DFT results

AlB3N4 (Imm2), at 4.5 GPa by PBE+D4 (remark: doubtful) -> effective mass of electrons 0.78 m_0
ordered WS1.25Se0.75 (Pm) by PBE+D3(BJ) -> smallest first-neighbour distance of selenium 2.523 Å, longest Se–X distance (X = first-shell neighbor) 2.530 Å
Al4TeSe2S (P3m1), -0.75% isotropic strain within the (0001) plane by PBE+D3(BJ) -> theoretical E_g (direct) 1.323 eV
Na4SeSO8 (F222), -3.6% uniaxial strain along [100] by PET-OMat-S (machine-learned potential) -> strain energy 3.420 meV/atom, σ (uniaxial, tension positive) -2.283 GPa
La2NiZnO6 (R-3), under uniaxial strain of +3% in the [0001] direction by MACE-MPA-0 (machine-learned potential) -> volume per atom 12.1 Å³ per atom
PtZrSSe3, free-standing 2D crystal, biaxially strained in plane by +0.75% by PBEsol (remark: doubtful) -> IP 5.47 eV
ordered In0.5Ga0.5Se (P4/mmm) by PW91 -> minimum optical phonon frequency ω_min at the Γ point (imaginary modes negative) 25.30 cm-1
La2In (P6_3/mmc), +1% isotropic strain within the (0001) plane by MACE-MPA-0 (machine-learned potential) -> strain energy 1.676 meV/atom, mean in-plane normal stress in the tension-positive convention 0.816 GPa
Rb2SnO2 (P2_12_12_1) by r²SCAN (remark: without LO-TO splitting) -> highest-frequency Γ mode without LO–TO splitting 620 cm-1
ordered Mg0.5Zn0.5Ni (Fm-3m) by LDA -> volume per atom 11.8 Å³ per atom
AlN, -0.75% isotropic strain within the (0001) plane by PBE -> static k value 8.6 [lab value: unstrained AlN (P63mc): static permittivity = 9 (approximate)]
ordered Sc0.5In0.5N (P4/mmm) by MACE-MPA-0 (machine-learned potential) (remark: without LO-TO splitting) -> highest-frequency Γ mode without LO–TO splitting 467 cm-1
Fe4Ni (Fmmm), +1% biaxial strain in the (001) plane by PBEsol -> volume per atom 11.0 Å³ per atom
LaLuO3 (P3m1) by LDA -> static k value 20.0 [lab value: LaLuO3 (perovskite, Pnma): static permittivity = 22 (single crystal)]
ordered Ta0.25Nb0.75N (C2), C2-type order, 38% pairs of dissimilar atoms by PBEsol -> density 10.05 g/cm3, mean nearest-neighbour (NN) spacing 2.209 Å, a 10.49 Å, unit cell dimension b 5.079 Å, length of lattice vector c 6.428 Å, β (conventional cell) 95.92 deg
ScNbSi2 (Pmn2_1), +2.4% equibiaxial strain in (010), other strain components zero by PBEsol (remark: without LO-TO splitting) -> highest-frequency Γ mode without LO–TO splitting 394 cm-1
Mg2Zn5O7 (Cm), +1.2% isotropic strain within the (001) plane by PBEsol -> longest O–X distance (X = first-shell neighbor) 1.993 Å, ε_zz (z normal to the (001) plane) -1.069 %
CdMg2ZnS3Se (Cm), +2.4% isotropic strain within the (001) plane by PBEsol+D3(BJ) -> hole effective mass m_h* harmonically averaged over directions 0.466 m_0, strain energy 3.813 meV/atom, mean in-plane normal stress in the tension-positive convention 1.151 GPa
Cu2TiWO6 (R-3) by PET-MAD-S 1.6 (machine-learned potential) (remark: without LO-TO splitting) -> highest-frequency Γ mode without LO–TO splitting 786 cm-1
AgPb3 (Pm-3m) by MACE-MPA-0 (machine-learned potential) -> Voigt–Reuss–Hill shear modulus 8.18 GPa, Hill Young's modulus E_H 23.01 GPa, elastic modulus C11 48.06 GPa, elastic modulus C12 37.47 GPa, elastic modulus C44 10.95 GPa, ν_H 0.406
FePtPdNi (R3m), -2% biaxial strain in the (10-10) plane by vdW-DF-cx -> density of electronic states g(E) within roughly 0.2 eV on either side of the Fermi level 1.005 states/eV per atom, ⟨v_F⟩ 3.392 10⁵ m/s, spin polarization near E_F -42.52 %, largest local magnetic moment (spin contribution) 2.775 μ_B
Mg2ZrSiO6 (R3) by MACE-MPA-0 (machine-learned potential) -> Voigt–Reuss–Hill shear modulus 86.73 GPa, Hill Young's modulus E_H 215.9 GPa, elastic modulus C11 318.1 GPa, elastic modulus C12 128.6 GPa, elastic modulus C13 58.12 GPa, elastic modulus C33 201.0 GPa
HfVN2 (P4/mmm) by PBE (remark: not the ground state) -> volume per atom 10.6 Å³ per atom
ordered Hf0.5Zr0.5O2 (Pmmn), +1% isotropic strain within the (001) plane by PBEsol -> volume per atom 11.1 Å³ per atom